DFT results

Compound & Space group & Theory & Result \\
\hline
C8H5NO4 & Pna21 & r2SCAN+rVV10 & mean Bader charge (C) 0.30 e; mean Bader charge (H) 0.13 e; mean Bader charge (O) -0.84 e; mean Bader charge (N) 0.36 e \\
Cs2CeSnS4 & No. 10 & r2SCAN+rVV10 & mean Bader charge (Cs) 0.79 e; mean Bader charge (Ce) 1.95 e; mean Bader charge (Sn) 1.12 e; mean Bader charge (S) -1.16 e \\
BiSb (bismuth antimonide) & No. 166 & r2SCAN+rVV10 & mean Bader charge (Bi) 0.08 e; mean Bader charge (Sb) -0.08 e \\
Sc2MgZn8 & Immm & DFT-r2SCAN & mean Bader charge (Sc) 1.47 e; mean Bader charge (Mg) 1.57 e; mean Bader charge (Zn) -0.56 e \\
MoNi12Ge3 & No. 123 & DFT-r2SCAN & mean Bader charge (Mo) 0.78 e; mean Bader charge (Ni) -0.11 e; mean Bader charge (Ge) 0.18 e \\
CuMnOSe & No. 129 & DFT-r2SCAN & mean Bader charge (Cu) 1.13 e; mean Bader charge (Mn) 1.18 e; mean Bader charge (O) -1.15 e; mean Bader charge (Se) -1.16 e \\
Ca5Ag12Zn2 & No. 12 & DFT-r2SCAN & mean Bader charge (Ca) 1.37 e; mean Bader charge (Ag) -0.60 e; mean Bader charge (Zn) 0.14 e \\
Rb2PrPmSe4 & No. 10 & r2SCAN+rVV10 & mean Bader charge (Rb) 0.79 e; mean Bader charge (Pr) 1.90 e; mean Bader charge (Pm) 1.89 e; mean Bader charge (Se) -1.34 e \\
Sc4Pd2Pt3 & No. 12 & DFT-r2SCAN & mean Bader charge (Sc) 1.62 e; mean Bader charge (Pd) -0.96 e; mean Bader charge (Pt) -1.52 e \\
BaSrMgS3 & No. 62 & r2SCAN+rVV10 & mean Bader charge (Ba) 1.45 e; mean Bader charge (Sr) 1.55 e; mean Bader charge (Mg) 1.66 e; mean Bader charge (S) -1.55 e \\
Ti2WRh9 & No. 160 & DFT-r2SCAN & mean Bader charge (Ti) 1.55 e; mean Bader charge (W) 1.07 e; mean Bader charge (Rh) -0.46 e \\
YbB6 & Pm-3m & DFT-r2SCAN & mean Bader charge (Yb) 1.66 e; mean Bader charge (B) -0.28 e \\
CsRb2LaI6 & No. 146 & r2SCAN+rVV10 & mean Bader charge (Cs) 0.83 e; mean Bader charge (Rb) 0.84 e; mean Bader charge (La) 1.91 e; mean Bader charge (I) -0.74 e \\
MnAsTe4 & No. 10 & r2SCAN+rVV10 & mean Bader charge (Mn) 0.84 e; mean Bader charge (As) 0.15 e; mean Bader charge (Te) -0.25 e \\
ScZr2Zn & No. 99 & DFT-r2SCAN & mean Bader charge (Sc) 1.24 e; mean Bader charge (Zr) 0.14 e; mean Bader charge (Zn) -1.39 e \\
Sr2GeS8O28 & P21/c & DFT-r2SCAN & mean Bader charge (Sr) 1.78 e; mean Bader charge (Ge) 2.67 e; mean Bader charge (S) 4.00 e; mean Bader charge (O) -1.36 e \\
ordered Ba0.5Sr0.5Te2 & No. 125 & r2SCAN+rVV10 & mean Bader charge (Ba) 1.39 e; mean Bader charge (Sr) 1.47 e; mean Bader charge (Te) -0.72 e \\
Zr2Ga2Al & No. 12 & DFT-r2SCAN & mean Bader charge (Zr) 1.28 e; mean Bader charge (Ga) -1.60 e; mean Bader charge (Al) 0.64 e \\
MgNb2Ni9 & No. 123 & DFT-r2SCAN & mean Bader charge (Mg) 1.59 e; mean Bader charge (Nb) 1.27 e; mean Bader charge (Ni) -0.46 e \\
RbNa2LiF4 & Cmcm & DFT-r2SCAN & mean Bader charge (Rb) 0.88 e; mean Bader charge (Na) 0.89 e; mean Bader charge (Li) 0.90 e; mean Bader charge (F) -0.89 e \\
La2Cu3AuAs4 & No. 115 & DFT-r2SCAN & mean Bader charge (La) 1.65 e; mean Bader charge (Cu) 0.08 e; mean Bader charge (Au) -0.54 e; mean Bader charge (As) -0.75 e \\
Ru5RhGa6 & Immm & DFT-r2SCAN & mean Bader charge (Ru) -0.57 e; mean Bader charge (Rh) -0.67 e; mean Bader charge (Ga) 0.59 e \\
Ag2HfTe3 & No. 12 & r2SCAN+rVV10 & mean Bader charge (Ag) 0.06 e; mean Bader charge (Hf) 1.79 e; mean Bader charge (Te) -0.64 e \\
ordered Ba0.5Sr2.5Bi2 & No. 12 & r2SCAN+rVV10 & mean Bader charge (Ba) 1.21 e; mean Bader charge (Sr) 1.35 e; mean Bader charge (Bi) -1.99 e \\
Ca4SiN & No. 63 & r2SCAN+rVV10 & mean Bader charge (Ca) 1.27 e; mean Bader charge (Si) -2.60 e; mean Bader charge (N) -2.09 e \\
La4CBi2 & No. 11 & r2SCAN+rVV10 & mean Bader charge (La) 1.31 e; mean Bader charge (C) -1.83 e; mean Bader charge (Bi) -1.70 e \\
Mn2CoAl & No. 99 & DFT-r2SCAN & mean Bader charge (Mn) 0.01 e; mean Bader charge (Co) -1.23 e; mean Bader charge (Al) 1.21 e \\
Rb2Pd(IO3)6 & No. 148 & DFT-r2SCAN & mean Bader charge (Rb) 0.90 e; mean Bader charge (Pd) 1.58 e; mean Bader charge (I) 2.68 e; mean Bader charge (O) -1.08 e \\
ordered SrMg0.5Zn1.5Cu2 & No. 115 & DFT-r2SCAN & mean Bader charge (Sr) 1.37 e; mean Bader charge (Mg) 1.36 e; mean Bader charge (Cu) -0.79 e; mean Bader charge (Zn) -0.32 e \\
Ba2MgIn & Imm2 & DFT-r2SCAN & mean Bader charge (Ba) 0.95 e; mean Bader charge (Mg) -0.03 e; mean Bader charge (In) -1.88 e \\
SrIn2I4 & No. 12 & r2SCAN+rVV10 & mean Bader charge (Sr) 1.53 e; mean Bader charge (In) 0.61 e; mean Bader charge (I) -0.69 e \\
PtAg4Au & No. 12 & DFT-r2SCAN & mean Bader charge (Pt) -0.42 e; mean Bader charge (Ag) 0.17 e; mean Bader charge (Au) -0.27 e \\